DFT results

K2TaRuO6 (space group Fm-3m); HSE06 (remark: not the ground state; doubtful); theoretical band gap: 1.05 eV
MnFeSe2 (space group P-4m2), -1.5% [001] uniaxial strain; HSE06+D3(BJ); theoretical band gap: 0.00 eV
Ti5Fe4Au (space group P4/mmm); optB86b-vdW; theoretical band gap: 0.00 eV
Ag2AuSb4 (space group C2/m), (001)-plane biaxial strain: +1%; r2SCAN; theoretical band gap: 0.00 eV
SrPbMgH6 (space group P3m1), constrained to the BaSrMgH6 lattice; r2SCAN; theoretical band gap: 2.25 eV
ordered ZnInAsSe0.5S0.5 (space group Pm), +2.25% shear deformation between [100] and [010]; TASK; theoretical band gap: 1.32 eV
Ni4Ru5Cu (space group P4/mmm); r2SCAN; theoretical band gap: 0.00 eV
tellurium (space group R-3), at 1.5 gigapascals; HSE06+D3; theoretical band gap: 0.84 eV; vs observed: Te (hexagonal, P3121) at ambient pressure: band gap = 0.33 eV
Ba2TlO3F (space group P4/nmm); r2SCAN; theoretical band gap: 0.47 eV
C4H6N2Te2Ge (space group Pmmn); r2SCAN+D3(BJ)-ATM+SOC; theoretical band gap: 2.83 eV
CsCuC2 (space group P42/mmc); GW (G0W0 from r2SCAN); theoretical band gap: 2.95 eV
Sr2MnF6 (space group Cmce), constrained to the Sr2CuF6 lattice; HSE06; theoretical band gap: 5.14 eV
Ba4SiGe3 (space group Cm), +1.6% uniaxial strain along [010], other dimensions held; PBEsol; theoretical band gap: 0.00 eV
Hf4Pd2AgAu5 (space group I4mm), I4mm-type order, 10% pairs of dissimilar atoms; r2SCAN; theoretical band gap: 0.00 eV
CaMgW4O10 (space group Amm2); HSE06; theoretical band gap: 0.00 eV
AgPS2 (space group P4mm); GAM; theoretical band gap: 0.00 eV
LaTlSe2 (space group R-3m); HSE06; theoretical band gap: 2.22 eV
In2HfSe3 (space group P21/m); LDA; theoretical band gap: 0.00 eV
ordered Hf0.25Ti0.75O2 (space group Cm), (100)-plane biaxial strain: +2%; GW (G0W0 from PBE); theoretical band gap: 3.72 eV
LuAu2 (space group P6/mmm), +2.4% [0001] uniaxial strain; r2SCAN; theoretical band gap: 0.00 eV
Na6Bi2SC4O16 (space group Fd-3); HSE06; theoretical band gap: 0.00 eV
CsRbNaYCl6 (space group F-43m), (001)-plane biaxial strain: -1.6%; HSE06; theoretical band gap: 6.52 eV
Fe7Cu (space group Fm-3m); HSE12s; theoretical band gap: 0.00 eV
C5N4 (space group R3c), (11-20)-plane biaxial strain: +3%; HSE12; theoretical band gap: 8.21 eV
TlCaSbCl6 (space group P312), constrained to the CsCaSbCl6 lattice; PBEsol; theoretical band gap: 3.13 eV
ZrGe2 (space group P6222); LDA (VWN); theoretical band gap: 0.00 eV; vs observed: ZrGe2 (oC12 (ZrSi2), Cmcm): band gap = 0 eV (a metal, no gap)
Au2CO3 (space group P21/m); r2SCAN; theoretical band gap: 0.60 eV
strontium indate (space group Ama2), (001)-plane biaxial strain: +0.75%; HSEsol; theoretical band gap: 2.71 eV; vs observed: unstrained SrIn2O4 (tunnel structure, Pnma): band gap = 3.6 eV
C7H3F2N (space group P21/m); PBEsol0; theoretical band gap: 5.24 eV
RbSiO (space group I4/mmm); HSE06; theoretical band gap: 0.00 eV
K2TaNbO6 (space group Fm-3m); LDA; theoretical band gap: 1.82 eV; vs observed: KTa0.5Nb0.5O3 (alloy): band gap = 3.6 eV
Ba2SrIrO6 (space group Fm-3m); PBEsol (remark: doubtful: a missing or small moment may come from starting with too little spin, or none); theoretical band gap: 0.00 eV